Relaxed structures from a DFT study of these cases:
- HfCl4 adsorbed on a full inhibitor layer of butyltrihydroxysilane (bound by Si(nBu)(OH)3 → SiC4H11O3* + ½ H2; 5.1 per nm²) on bare Ru(0001)
- the reaction HfCl4 → HfCl3* + Cl* at a full inhibitor layer of butyltrihydroxysilane (bound by Si(nBu)(OH)3 → SiC4H11O3* + ½ H2; 5.1 per nm²) on bare Ru(0001)
- the reaction [C4H11O3Si]H* + HfCl4 → [C4H11O3Si]HfCl3* + HCl at a full inhibitor layer of butyltrihydroxysilane (bound by Si(nBu)(OH)3 → SiC4H11O3* + ½ H2; 5.1 per nm²) on bare Ru(0001)
- HfCl4 adsorbed on a full inhibitor layer of butyltrihydroxysilane (bound by Si(nBu)(OH)3 → SiC4H11O3* + ½ H2; 5.1 per nm²), less one molecule per cell, on bare Ru(0001)
- the reaction HfCl4 → HfCl3* + Cl* at a full inhibitor layer of butyltrihydroxysilane (bound by Si(nBu)(OH)3 → SiC4H11O3* + ½ H2; 5.1 per nm²), less one molecule per cell, on bare Ru(0001)
- the reaction HfCl4 → HfCl4* (between the inhibitors) at a full inhibitor layer of butyltrihydroxysilane (bound by Si(nBu)(OH)3 → SiC4H11O3* + ½ H2; 5.1 per nm²), less one molecule per cell, on bare Ru(0001)
- the reaction [C4H11O3Si]* + HfCl4 → Cl* + [C4H11O3Si]HfCl3* at a full inhibitor layer of butyltrihydroxysilane (bound by Si(nBu)(OH)3 → SiC4H11O3* + ½ H2; 5.1 per nm²), less one molecule per cell, on bare Ru(0001)

They can include metastable forms and reference structures, such as a clean host or a free molecule. Learned potentials proposed many of the starting structures, and made any amorphous part.

A slab (C28Cl4H77HfO21Ru100Si7), relaxed in r2SCAN+rVV10 with the first 50 atoms held:
238
Lattice="13.485 0 0 -6.7425 11.6784 0 0 0 32.5" pbc="T T F"
Ru 0 1.557 6
Ru 2.697 1.557 6
Ru 5.394 1.557 6
Ru 8.091 1.557 6
Ru 10.788 1.557 6
Ru -1.349 3.893 6
Ru 1.348 3.893 6
Ru 4.045 3.893 6
Ru 6.742 3.893 6
Ru 9.439 3.893 6
Ru -2.697 6.229 6
Ru 0 6.229 6
Ru 2.697 6.229 6
Ru 5.394 6.229 6
Ru 8.091 6.229 6
Ru -4.046 8.564 6
Ru -1.349 8.564 6
Ru 1.348 8.564 6
Ru 4.045 8.564 6
Ru 6.742 8.564 6
Ru -5.394 10.9 6
Ru -2.697 10.9 6
Ru 0 10.9 6
Ru 2.697 10.9 6
Ru 5.394 10.9 6
Ru 1.348 0.779 8.126
Ru 4.045 0.779 8.126
Ru 6.742 0.779 8.126
Ru 9.439 0.779 8.126
Ru 12.136 0.779 8.126
Ru 0 3.114 8.126
Ru 2.697 3.114 8.126
Ru 5.394 3.114 8.126
Ru 8.091 3.114 8.126
Ru 10.788 3.114 8.126
Ru -1.349 5.45 8.126
Ru 1.348 5.45 8.126
Ru 4.045 5.45 8.126
Ru 6.742 5.45 8.126
Ru 9.439 5.45 8.126
Ru -2.697 7.786 8.126
Ru 0 7.786 8.126
Ru 2.697 7.786 8.126
Ru 5.394 7.786 8.126
Ru 8.091 7.786 8.126
Ru -4.046 10.121 8.126
Ru -1.349 10.121 8.126
Ru 1.348 10.121 8.126
Ru 4.045 10.121 8.126
Ru 6.742 10.121 8.126
Ru 2.7 1.555 10.226
Ru 1.343 3.891 10.246
Ru 0.007 6.233 10.248
Ru 2.706 6.227 10.245
Ru -5.396 10.895 10.236
Ru -0.015 1.56 10.26
Ru 5.396 1.555 10.265
Ru 8.086 1.562 10.278
Ru 10.792 1.557 10.275
Ru -1.354 3.893 10.261
Ru 4.054 3.897 10.251
Ru 6.743 3.889 10.281
Ru 9.442 3.888 10.27
Ru -2.692 6.238 10.26
Ru 5.398 6.226 10.262
Ru 8.082 6.223 10.263
Ru -4.041 8.563 10.255
Ru -1.35 8.565 10.259
Ru 1.353 8.566 10.251
Ru 4.047 8.565 10.273
Ru 6.737 8.562 10.256
Ru -2.691 10.894 10.254
Ru 0.002 10.902 10.267
Ru 2.702 10.896 10.267
Ru 5.392 10.901 10.272
Ru 1.366 0.781 12.249
Ru 2.709 3.104 12.25
Ru 0.003 7.778 12.248
Ru 4.011 0.779 12.278
Ru 6.72 0.781 12.304
Ru 9.436 0.773 12.297
Ru 12.155 0.778 12.332
Ru 0.002 3.135 12.293
Ru 5.376 3.11 12.331
Ru 8.104 3.129 12.327
Ru 10.795 3.117 12.318
Ru 1.387 5.44 12.273
Ru 4.055 5.448 12.256
Ru 6.714 5.44 12.335
Ru -1.319 5.484 12.289
Ru 9.45 5.467 12.271
Ru 2.69 7.746 12.302
Ru -2.688 7.812 12.335
Ru 5.395 7.775 12.313
Ru 8.087 7.785 12.282
Ru -4.04 10.128 12.256
Ru -1.348 10.108 12.308
Ru 1.346 10.098 12.305
Ru 4.049 10.109 12.316
Ru 6.785 10.135 12.281
Cl 2.563 1.417 14.275
O 1.81 5.127 14.408
O 9.449 5.574 14.422
O 4.01 9.989 14.437
O 9.368 0.622 14.536
O 6.782 0.862 14.487
O 10.774 3.177 14.462
O 6.647 5.348 14.482
O 2.366 7.647 14.517
O 8.064 7.806 14.502
O 5.421 8.007 14.531
O -1.176 9.98 14.466
O 1.36 9.976 14.484
O 7.053 10.141 14.469
H 7.759 0.93 14.604
O -0.037 3.373 14.583
O 8.302 3.352 14.613
O -1.248 5.555 14.55
O -2.757 7.806 14.606
H 1.842 8.513 14.629
H 4.684 8.761 14.59
O 5.404 3.119 14.67
H 9.314 3.192 14.658
H 5.843 4.04 14.703
H 1.216 4.38 14.675
H -1.836 6.334 14.719
H -3.699 6.469 14.665
H -4.503 8.112 14.7
H -0.185 10.034 14.662
Cl 12.321 0.784 14.824
H 10.121 1.192 14.803
H 6.5 10.923 14.772
H 0.051 2.44 14.885
Si -1.519 4.004 15.128
Si 8.065 4.939 15.096
Si 6.801 8.657 15.129
Si 2.708 10.681 15.07
Si -2.25 9.139 15.398
Si 2.187 6.327 15.482
Si 5.999 1.86 15.555
H 4.504 5.833 15.594
O -3.541 10.131 15.67
H 0.067 6.339 16.059
O 4.739 1.044 16.176
C 3.732 5.901 16.374
Hf 3.079 0.203 16.542
O 0.916 6.488 16.498
H 3.165 3.813 16.645
H 8.105 1.646 16.716
H -0.459 8.275 16.835
C 8.296 5.347 16.911
H 8.769 6.34 16.872
C 2.617 10.775 16.92
C 7.152 2.113 16.989
C -1.46 4.13 16.977
H 4.037 6.744 17.007
C 6.842 8.732 16.971
C -1.421 8.768 17.011
H 7.407 3.16 17.114
H 1.652 11.258 17.128
Cl 1.241 1.646 17.188
H -0.392 4.251 17.206
C 3.672 4.608 17.205
H 1.975 8.729 17.244
H 5.407 10.349 17.166
H 9.077 4.692 17.319
H -1.907 5.096 17.25
H 7.864 8.516 17.308
H 7.059 10.866 17.29
H 3.379 11.469 17.299
H 4.694 4.246 17.364
H 6.309 6.01 17.438
H 6.217 7.923 17.361
H -2.589 7.01 17.499
H -1.171 9.73 17.48
H 11.739 2.055 17.57
H 3.663 9.014 17.634
C 6.381 10.056 17.577
C 2.661 9.457 17.695
H 10.352 3.084 17.871
C 11.448 3.056 17.905
C 7.123 5.44 17.891
C -2.268 7.942 17.982
H 6.697 4.456 18.099
H 6.437 0.474 18.218
H -3.188 8.487 18.222
C 6.653 1.544 18.319
H 1.929 4.937 18.436
H 5.695 2.001 18.59
C 3.007 4.793 18.567
Cl -3.325 11.207 18.792
H 3.381 5.721 19.013
H -0.671 6.971 19.037
H 2.92 2.691 19.12
H 7.974 7.038 19.065
C 6.292 9.998 19.096
H 8.613 1.299 19.157
C 7.515 6.057 19.229
C 2.264 9.636 19.157
H 1.246 10.042 19.188
H 4.946 11.676 19.249
C -1.55 3.287 19.342
C -1.536 7.603 19.274
C 7.657 1.754 19.443
H -0.553 2.846 19.445
H 5.572 9.219 19.379
H -0.105 0.417 19.498
H 7.856 2.828 19.547
C 3.273 3.64 19.524
H -1.415 4.362 19.496
H 1.709 7.57 19.488
H 7.262 9.684 19.5
H 2.908 10.395 19.618
H 4.344 3.54 19.72
H 8.292 5.437 19.691
H 5.541 6.798 19.721
H -1.132 8.528 19.702
C 5.882 11.332 19.695
H -2.887 6.014 19.865
H 3.351 7.96 19.999
C 2.327 8.342 19.952
C 6.328 6.187 20.171
H 10.795 1.692 20.291
C -2.436 6.914 20.289
C 11.003 2.755 20.42
H 10.045 3.28 20.397
H 5.894 5.209 20.394
H 2.777 3.797 20.484
H -3.252 7.574 20.595
H 7.002 0.108 20.691
C 7.186 1.183 20.772
H 5.734 11.27 20.775
H 1.979 8.482 20.977
H 6.25 1.65 21.089
H 6.611 6.652 21.117
H -1.887 6.62 21.185
H 11.432 2.89 21.415
H 7.925 1.338 21.56

A slab (C28H77O21Ru100Si7), relaxed in r2SCAN+rVV10 with the first 50 atoms held:
233
Lattice="13.485 0 0 -6.7425 11.6784 0 0 0 30" pbc="T T F"
Ru 0 1.557 6
Ru 2.697 1.557 6
Ru 5.394 1.557 6
Ru 8.091 1.557 6
Ru 10.788 1.557 6
Ru -1.349 3.893 6
Ru 1.348 3.893 6
Ru 4.045 3.893 6
Ru 6.742 3.893 6
Ru 9.439 3.893 6
Ru -2.697 6.229 6
Ru 0 6.229 6
Ru 2.697 6.229 6
Ru 5.394 6.229 6
Ru 8.091 6.229 6
Ru -4.046 8.564 6
Ru -1.349 8.564 6
Ru 1.348 8.564 6
Ru 4.045 8.564 6
Ru 6.742 8.564 6
Ru -5.394 10.9 6
Ru -2.697 10.9 6
Ru 0 10.9 6
Ru 2.697 10.9 6
Ru 5.394 10.9 6
Ru 1.348 0.779 8.126
Ru 4.045 0.779 8.126
Ru 6.742 0.779 8.126
Ru 9.439 0.779 8.126
Ru 12.136 0.779 8.126
Ru 0 3.114 8.126
Ru 2.697 3.114 8.126
Ru 5.394 3.114 8.126
Ru 8.091 3.114 8.126
Ru 10.788 3.114 8.126
Ru -1.349 5.45 8.126
Ru 1.348 5.45 8.126
Ru 4.045 5.45 8.126
Ru 6.742 5.45 8.126
Ru 9.439 5.45 8.126
Ru -2.697 7.786 8.126
Ru 0 7.786 8.126
Ru 2.697 7.786 8.126
Ru 5.394 7.786 8.126
Ru 8.091 7.786 8.126
Ru -4.046 10.121 8.126
Ru -1.349 10.121 8.126
Ru 1.348 10.121 8.126
Ru 4.045 10.121 8.126
Ru 6.742 10.121 8.126
Ru 10.792 1.558 10.249
Ru -1.347 3.892 10.247
Ru 1.347 3.89 10.245
Ru 4.04 3.901 10.225
Ru -1.352 8.563 10.249
Ru 2.702 1.547 10.25
Ru 0.005 1.551 10.252
Ru 5.383 1.551 10.258
Ru 8.09 1.564 10.26
Ru 6.749 3.899 10.258
Ru 9.447 3.895 10.266
Ru -2.693 6.22 10.26
Ru 0.004 6.224 10.256
Ru 2.699 6.228 10.25
Ru 5.396 6.229 10.252
Ru 8.087 6.235 10.275
Ru -4.047 8.561 10.277
Ru 1.351 8.567 10.257
Ru 4.044 8.567 10.272
Ru 6.744 8.564 10.268
Ru -5.381 10.895 10.263
Ru -2.7 10.906 10.269
Ru 0.008 10.905 10.258
Ru 2.701 10.896 10.262
Ru 5.395 10.898 10.257
Ru 1.324 0.808 12.285
Ru 4.021 0.793 12.334
Ru 6.736 0.796 12.289
Ru 9.441 0.786 12.281
Ru 12.181 0.797 12.265
Ru 0.029 3.065 12.265
Ru 2.668 3.103 12.261
Ru 5.348 3.141 12.26
Ru 8.106 3.129 12.3
Ru 10.825 3.089 12.317
Ru -1.321 5.429 12.305
Ru 1.366 5.425 12.293
Ru 4.03 5.445 12.252
Ru 6.709 5.439 12.317
Ru 9.437 5.464 12.302
Ru -2.657 7.762 12.295
Ru -0.004 7.786 12.252
Ru 2.68 7.761 12.303
Ru 5.376 7.766 12.304
Ru 8.076 7.803 12.327
Ru -4.016 10.125 12.333
Ru -1.32 10.121 12.282
Ru 1.352 10.119 12.309
Ru 4.055 10.135 12.313
Ru 6.753 10.162 12.31
O 4.001 0.903 14.383
O 5.148 3.256 14.402
O 6.568 5.287 14.447
O -2.4 7.655 14.401
O -1.19 10.078 14.45
O 9.429 0.774 14.473
O 6.661 1.013 14.469
O 10.798 2.987 14.488
O 1.573 5.26 14.468
O -1.388 5.412 14.547
O 9.281 5.624 14.528
O 2.374 7.761 14.522
O 5.31 7.841 14.535
O 8.028 7.936 14.495
O 1.413 10.089 14.486
O 4.071 10.187 14.468
O 6.6 10.151 14.512
H 9.294 3.132 14.641
O 8.283 3.27 14.592
H 5.706 4.099 14.597
H -1.96 6.265 14.64
H 9.167 6.599 14.642
H 4.545 8.459 14.642
H 1.894 8.674 14.595
H -4.49 9.164 14.616
O -3.781 9.881 14.574
H 5.639 10.439 14.6
H 10.142 1.428 14.689
H 7.461 1.528 14.688
H 0.078 2.476 14.666
H -0.217 10.087 14.684
H 1.036 4.487 14.781
Si 5.218 1.708 15.004
Si 2.729 10.878 15.046
Si 7.942 4.822 15.112
Si 6.693 8.587 15.099
Si -2.384 9.122 15.072
O -0.076 3.288 15.196
Si -1.617 3.925 15.25
Si 1.849 6.534 15.485
H -0.331 6.681 15.69
H 4.081 5.993 16.079
O 0.443 6.965 16.202
H 2.705 3.902 16.491
C 3.155 6.012 16.67
C 5.406 1.85 16.843
C -2.161 8.958 16.905
C 2.699 10.972 16.902
H 6.391 2.314 17.003
C -2.044 4.081 17.046
C 7.927 4.965 16.971
H -2.825 6.891 16.974
C 6.699 8.708 16.957
H -1.078 8.833 17.047
H -5.179 10.174 16.99
H 6.066 6.051 17.137
H 8.682 0.036 17.189
H 10.327 2.232 17.207
H 4.671 2.57 17.214
H 10.563 4.722 17.165
H 8.6 5.795 17.225
H 1.434 9.249 17.231
H 6.717 10.862 17.166
C 2.891 4.635 17.287
H 5.674 8.614 17.341
H 3.148 8.899 17.297
H 3.657 11.371 17.257
H -0.761 11.481 17.257
H 8.394 4.073 17.41
H 7.245 7.851 17.365
H -2.421 9.887 17.413
H 12.042 2.054 17.529
H 5.917 4.355 17.49
H 3.305 6.759 17.454
C 7.333 10.008 17.472
H 4.296 0.177 17.567
H -1.225 4.592 17.565
C 6.571 5.218 17.633
C -2.88 7.795 17.591
C 2.394 9.641 17.59
C 5.312 0.572 17.664
C 11.182 2.716 17.698
H -3.948 8.03 17.688
H 3.795 4.296 17.8
H 0.85 5.053 17.84
H 1.133 2.567 17.883
C 1.741 4.601 18.285
C 1.435 3.181 18.736
H -1.289 7.071 18.825
C -2.288 7.5 18.968
C 7.516 10.029 18.986
H -4.499 11.621 18.982
C 5.632 0.79 19.139
H 1.994 5.229 19.147
C 6.7 5.516 19.123
C 2.351 9.734 19.112
H 6.664 1.151 19.23
H 2.316 2.71 19.184
C 10.909 2.801 19.196
H 7.347 6.392 19.25
H 0.599 0.491 19.275
H 10.118 5.643 19.294
H 4.833 6.592 19.31
H -5.288 9.219 19.275
H 9.846 0.925 19.414
H 10.018 3.417 19.365
H 0.991 8.068 19.388
H 1.64 10.521 19.395
H 4.994 1.595 19.526
H 0.633 3.149 19.476
H -2.138 8.446 19.499
H 6.556 9.806 19.47
H 3.328 10.065 19.484
C -5.436 11.364 19.486
H 7.219 4.685 19.615
H 2.692 7.64 19.565
H -0.665 10.398 19.608
H 11.585 0.793 19.668
H -1.748 3.332 19.679
C 10.714 1.435 19.838
H 4.717 4.89 19.758
C 5.362 5.771 19.802
C -3.144 6.574 19.819
C 1.954 8.421 19.77
H -2.333 10.864 19.931
C -1.297 11.211 19.976
H 9.387 7.045 20.068
H -5.245 11.356 20.562
H -2.645 6.318 20.756
H 10.562 1.51 20.916
H 5.486 6.04 20.853
H 1.872 8.521 20.855
H -1.051 11.379 21.026

A slab (C28H77O21Ru100Si7), relaxed in r2SCAN+rVV10 with the first 50 atoms held:
233
Lattice="13.485 0 0 -6.7425 11.6784 0 0 0 30" pbc="T T F"
Ru 0 1.557 6
Ru 2.697 1.557 6
Ru 5.394 1.557 6
Ru 8.091 1.557 6
Ru 10.788 1.557 6
Ru -1.349 3.893 6
Ru 1.348 3.893 6
Ru 4.045 3.893 6
Ru 6.742 3.893 6
Ru 9.439 3.893 6
Ru -2.697 6.229 6
Ru 0 6.229 6
Ru 2.697 6.229 6
Ru 5.394 6.229 6
Ru 8.091 6.229 6
Ru -4.046 8.564 6
Ru -1.349 8.564 6
Ru 1.348 8.564 6
Ru 4.045 8.564 6
Ru 6.742 8.564 6
Ru -5.394 10.9 6
Ru -2.697 10.9 6
Ru 0 10.9 6
Ru 2.697 10.9 6
Ru 5.394 10.9 6
Ru 1.348 0.779 8.126
Ru 4.045 0.779 8.126
Ru 6.742 0.779 8.126
Ru 9.439 0.779 8.126
Ru 12.136 0.779 8.126
Ru 0 3.114 8.126
Ru 2.697 3.114 8.126
Ru 5.394 3.114 8.126
Ru 8.091 3.114 8.126
Ru 10.788 3.114 8.126
Ru -1.349 5.45 8.126
Ru 1.348 5.45 8.126
Ru 4.045 5.45 8.126
Ru 6.742 5.45 8.126
Ru 9.439 5.45 8.126
Ru -2.697 7.786 8.126
Ru 0 7.786 8.126
Ru 2.697 7.786 8.126
Ru 5.394 7.786 8.126
Ru 8.091 7.786 8.126
Ru -4.046 10.121 8.126
Ru -1.349 10.121 8.126
Ru 1.348 10.121 8.126
Ru 4.045 10.121 8.126
Ru 6.742 10.121 8.126
Ru 2.69 1.554 10.235
Ru 1.348 3.884 10.249
Ru 4.048 3.892 10.232
Ru 2.697 6.235 10.243
Ru 5.399 6.227 10.244
Ru 0.002 1.553 10.253
Ru 5.394 1.559 10.255
Ru 8.085 1.562 10.27
Ru 10.786 1.562 10.252
Ru -1.351 3.892 10.264
Ru 6.746 3.89 10.267
Ru 9.443 3.895 10.274
Ru -2.694 6.221 10.267
Ru -0.003 6.219 10.269
Ru 8.089 6.238 10.273
Ru -4.046 8.561 10.27
Ru -1.34 8.561 10.267
Ru 1.352 8.566 10.266
Ru 4.05 8.572 10.252
Ru 6.754 8.568 10.258
Ru -5.382 10.9 10.257
Ru -2.694 10.893 10.261
Ru 0.004 10.904 10.264
Ru 2.697 10.9 10.26
Ru 5.4 10.904 10.253
Ru 4.033 5.44 12.241
Ru 1.329 0.795 12.271
Ru 4.004 0.78 12.278
Ru 6.726 0.79 12.306
Ru 9.434 0.782 12.296
Ru 12.172 0.786 12.263
Ru 0.029 3.082 12.31
Ru 2.683 3.09 12.251
Ru 5.347 3.123 12.294
Ru 8.099 3.119 12.313
Ru 10.801 3.087 12.317
Ru -1.351 5.432 12.315
Ru 1.391 5.414 12.271
Ru 6.71 5.437 12.301
Ru 9.421 5.473 12.31
Ru -2.68 7.778 12.293
Ru 0.029 7.757 12.307
Ru 2.726 7.778 12.295
Ru 5.4 7.769 12.27
Ru 8.085 7.821 12.325
Ru -4.029 10.136 12.307
Ru -1.33 10.114 12.29
Ru 1.356 10.121 12.306
Ru 4.058 10.14 12.289
Ru 6.757 10.169 12.317
O 3.964 0.842 14.446
O 5.102 3.202 14.438
O 2.898 7.652 14.406
O 5.373 7.716 14.416
O 1.341 10.147 14.409
O 4.088 10.264 14.37
O 9.363 0.745 14.542
O 10.793 2.997 14.487
O 6.537 5.194 14.514
O 1.753 5.284 14.458
O -1.395 5.431 14.506
O 9.155 5.706 14.537
O -2.565 7.673 14.49
O 8.049 8.001 14.526
O -1.125 10.04 14.454
O 6.545 10.131 14.54
O 6.599 0.97 14.574
O 8.312 3.24 14.65
H 5.849 4.407 14.585
H -0.406 6.632 14.633
H 8.872 6.679 14.617
O 0.213 7.427 14.598
H 4.37 7.783 14.615
H -0.083 10.068 14.604
H 5.55 10.383 14.585
H 10.114 1.344 14.744
H 9.339 3.11 14.662
O -0.018 3.254 14.681
H -2.207 6.751 14.687
H 7.45 1.405 14.773
H 0.123 2.299 14.782
H 1.19 4.545 14.767
H -4.415 9.303 14.817
H -3.124 11.671 14.78
O -3.644 9.944 14.878
Si 2.701 10.788 14.995
Si 5.206 1.738 15.079
Si -1.524 3.93 15.096
Si 1.703 6.845 15.07
Si 6.63 8.555 15.064
Si 7.968 4.761 15.17
Si -2.238 9.113 15.196
H 3.427 5.267 16.825
H 3.133 0.585 16.944
C 4.995 1.701 16.928
H 2.915 2.315 16.876
C 1.809 6.71 16.917
C 6.489 8.544 16.917
C 2.753 10.647 16.852
C -1.599 3.904 16.954
C 7.94 4.982 17.021
C -1.79 8.973 16.993
H 0.617 10.934 17.01
H -1.341 6.855 17.068
H 3.947 6.913 17.106
H -0.755 9.333 17.057
H 2.86 9.573 17.06
H -0.82 1.892 17.203
H 10.918 1.979 17.168
H 8.707 5.736 17.249
H 6.198 7.541 17.248
H 5.653 9.204 17.188
H 3.67 11.109 17.238
C 3.526 1.53 17.34
H 5.373 2.641 17.346
H -0.71 4.416 17.342
H -2.455 4.499 17.299
H 6.984 5.454 17.278
H 1.011 6.041 17.268
H -5.394 9.96 17.294
H 5.604 0.904 17.368
C 3.173 6.183 17.376
H 1.602 7.685 17.375
H 8.571 8.281 17.407
C 11.811 2.494 17.547
H 8.293 0.611 17.588
H 9.042 3.205 17.627
H -2.39 9.699 17.558
C 1.52 11.191 17.577
H -2.904 7.265 17.74
C -1.862 7.605 17.675
C 7.758 8.976 17.653
H 7.316 3.071 17.827
C 8.152 3.769 17.931
H 4.935 4.548 18.746
H 1.438 0.458 18.79
C 3.307 1.549 18.847
H 1.25 2.208 18.773
C 3.243 5.9 18.872
H -0.188 7.904 18.98
H 1.406 9.576 18.982
C 1.371 10.672 19.004
C 11.783 2.484 19.071
H 2.491 5.143 19.129
H 5.371 6.213 19.131
C -1.248 7.642 19.073
H -0.789 10.768 19.126
C 1.836 1.39 19.199
C 7.583 9.023 19.167
H 12.508 0.457 19.32
H 10.753 0.596 19.308
H 3.897 0.748 19.306
H 3.694 2.486 19.262
C 4.625 5.434 19.31
H -0.88 5.518 19.332
H 10.945 3.099 19.414
C 8.293 4.179 19.394
H 2.964 6.806 19.424
H 6.85 9.798 19.418
H -0.798 2.973 19.45
H 9.239 4.721 19.513
H 7.147 8.074 19.502
C 11.672 1.081 19.646
H 7.503 4.896 19.642
H -1.708 8.458 19.64
H -4.104 10.179 19.551
H 2.236 10.983 19.6
H 6.768 0.541 19.705
H -3.906 8.438 19.747
C 0.084 11.129 19.675
C -1.388 6.338 19.842
H -2.44 6.056 19.946
C -4.596 9.269 19.907
H 8.9 2.196 20.05
H 1.665 1.381 20.277
H 7.217 2.592 20.393
C 8.229 3.003 20.359
H 4.656 5.18 20.371
H 11.664 1.087 20.738
H 0.007 10.761 20.7
H -0.967 6.42 20.846
H -4.747 9.372 20.983
H 8.503 3.296 21.375
